Computed values

gas-phase protolysis Hf(N(CH3)2)3Cp + CH3OH → Hf(N(CH3)2)2(CH3O)Cp + HN(CH3)2 by ωB97X-D3(BJ) => ΔS_rxn at 298 K and 1 bar 15.7 J/(mol K), ΔZPE_rxn 2.2 kJ/mol
aqueous cleavage of the Si-Si bond of SiF-Si at a corner of a ten-atom cage cut from silicon and capped with H, as on a (111) face (a cluster model of silicon) by HF with H3O⁺, 3 additional explicit water molecules, 1 M preassociated etchant, alternative associative pathway, not the lowest path found by ωB97M-V/SMD//B3LYP-D4 (remark: this method missed its lab check; rough, as a constrained structure stands in for a saddle) => Gibbs free energy of activation ΔG‡ at 25 °C for the greatest climb from the reactants or any previously reached minimum 123.1 kJ/mol
diamond (carbon), W on a lattice site, charge -1, spin 1/2, about D2d symmetry, nucleus: C with 4 C at 1.54 to 1.56 Å, 2.96 Å from the atom with the most spin, mean of 4 alike by DD-PBE0 on HSE06 geometries => isotropic ¹³C hyperfine coupling constant 2.88 MHz, dipolar part of the ¹³C hyperfine interaction, (A∥ − A_iso)/2 0.71 MHz, ∫(ρ↑ − ρ↓) dV over the atom's Voronoi cell 0.005 electrons
trigonal LN, Pt interstitial defect by r2SCAN with HSE06 band edges (remark: a lower state may be missing; a further charge may be stable) => lowest thermodynamically stable charge state -2 e
first reaction intermediate in the scission of the Si–N linkage of SiF3–N(CH3)SiH3 (modelling SiCN) by HF assisted by H3O⁺ in water, 3 further explicit waters, etchant at 1 mol/L, its parts already together, associative path; at this point: adduct by ωB97M-V/SMD//B3LYP-D4 => Si–N(leaving group) Wiberg bond index 0.69, intrinsic atomic orbital (IAO) charge on the Si center 2.00 e, IAO partial charge of the leaving nitrogen atom -1.00 e
F-modified H-Si(110) (originally one H on each top Si, 2.4 F/nm² in place of H), recoil ejection of SiF from the surface, outward momentum normal to the surface imparted to the entire SiF moiety, attached via 3 Si–Si bonds with its Si lying 1.31 Å beneath the topmost atom, 1.25 nm² simulation cell, 0 K by r2SCAN molecular dynamics (remark: this method missed its lab check on differences between elements' cohesive energies; a weaker kick sends it skimming sideways, and might free it in the end; the threshold for a recoil of one of its atoms alone could be quite different) => min. recoil energy required for ejection 9.60 eV, threshold recoil energy / frozen-atom removal energy 1.45
gas-phase dissociative ionization e⁻ + Rh(NMe2)3 → Rh(NMe2)2 + NMe2⁺ (rearranged) + 2 e⁻ by ωB97M-V//ωB97X-D3(BJ) (remark: not checked against measurements) => thermochemical threshold at 0 K 8.02 eV
amorphous In-Ga-Zn oxide (In:Ga:Zn = 10:1:1), In atom (bonded to 6 O; 3.65 Å from the defect) at interstitial H (charge -1; as a hydroxyl; nearest metals In at 2.7 Å, In at 2.8 Å, Zn at 2.9 Å, In at 3.2 Å and In at 3.3 Å) by r2SCAN (remark: not checked against measurements; a learned potential made the glass; it may ionize in a larger cell; metals trap two of the electrons, and in HSE06 such forms are almost never as stable as charge +1; without the cell's charged background, about 0.2 eV higher per unit of positive charge; with the core hole its sign may differ) => In 1s BE shift (initial state only) vs. mean In BE of the defect-free film 0.02 eV, In 1s binding energy shift without final-state effects, relative to the same atom in the absence of the defect 0.14 eV
zinc-blende silicon carbide, Ni substituting for Si, 3C polytype, charge +1, spin 1/2, about C3v symmetry, nucleus: C with 4 Si at 1.89 Å, 4.78 Å from the atom with the most spin, mean of 3 alike by PBEsol on HSE06 geometries => isotropic ¹³C hyperfine coupling constant 7.42 MHz, dipolar part of the ¹³C hyperfine interaction, (A∥ − A_iso)/2 1.33 MHz, ∫(ρ↑ − ρ↓) dV over the atom's Voronoi cell 0.012 electrons
TiN (titanium mononitride) [Fm-3m], ordered Nb-for-Ti substitution (1 per 8 Ti sites), neutral Ti7NbN8 cell of symmetry Fm-3m, in tension along [100], other stresses relaxed by RPBE => true stress at 15% elongation 27.8 GPa, true stress at 17.5% elongation 26.9 GPa
the reaction SiH3CH3* → CH3* + SiH3* on Co/Si-terminated CoSi(100) precovered with 6.8 CH3 per nm², 1.17 nm² cell by RPBE//rev-vdW-DF2 (remark: not checked against measurements; the layer rearranges into a higher form than its reference, and a lower one may exist) => ΔE_rxn (species adsorbed separately) 0.74 eV
reaction Si(SiH3)F2-SiH3 + F⁻ (Si-Si cleavage, aqueous, Si cluster model), 1 extra explicit H2O, 1 M etchant, associative mechanism by ωB97M-V/C-PCM//B3LYP-D4 (remark: this method missed its lab check; no saddle was found, so a constrained structure stands in for it; in ωB97M-V/SMD it lies below a neighboring minimum, so is no barrier from that side; with so few waters the separated reactants lie too high, so the etchant seems too reactive) => first transition-state free energy referenced to the reactants at infinite separation (silicon–fluorine bond formation, 25 °C) 27.8 kJ/mol, Gibbs free energy of TS2 (Si–Si bond cleavage) relative to the separated reactants at 25 °C 1.2 kJ/mol
molybdenite (molybdenum(IV) sulfide) [P6_3/mmc], F substituting for S paired with N substituting for S, 2H polytype, at the measured lattice, charge -1, Cs symmetry, local vibrational mode: the 4th highest of 5, in a phonon gap by r2SCAN => fraction of the mode's kinetic energy localized on the defect's F atom 0.21, squared amplitude of the normalized mass-weighted eigenvector on a Mo atom 1.98 Å from the defect N 0.18, squared amplitude of the normalized mass-weighted eigenvector on a Mo atom 1.99 Å from the defect N 0.17, squared amplitude of the normalized mass-weighted eigenvector on a Mo atom 1.96 Å from the defect N 0.13, fraction of the mode's kinetic energy localized on the defect's N atom 0.03, angle of the mode eigenvector to the crystallographic c axis at the defect's fluorine atom 87 degrees
B/1H-WSe2 (one B atom, pristine free-standing monolayer) by HSE06-D3(BJ) on r2SCAN+rVV10 geometries (remark: barely checked against measurements; a lower site may be missing) => atomic binding energy at the strongest binding site (free-atom reference, exothermic positive) 3.60 eV
[Ce(C3H6NO3)(H2O)6]²⁺ in aqueous solution, capped square antiprismatic, doublet, ligand bound by 1 alcohol OH, 1 amine N and 1 carboxyl O, protonated at coordinated alcohol O; ligand, in any protonation state: L-serinate by ωB97M-V/SMD//B3LYP-D4 with no outer waters => Ce–O(carboxy) WBI 0.42, bond order (Wiberg) between Ce and the ligand alcohol OH 0.28, Wiberg bond index between Ce and the amine N of the ligand 0.33, min. Ce–O(aqua) Wiberg bond order (WBO) 0.28, maximum Ce–OH₂ Wiberg bond index 0.30
zinc-blende gallium(III) phosphide [F-43m], O substituting for P paired with S substituting for P, charge +1, spin 1/2, about Cs symmetry, nucleus: Ga with 4 P at 2.35 to 2.36 Å, 3.93 Å from the atom with the most spin, mean of 2 alike by DD-PBE0 on HSE06 geometries (remark: this charge is never the stable one) => ∫(ρ↑ − ρ↓) dV over the atom's Voronoi cell 0.022 electrons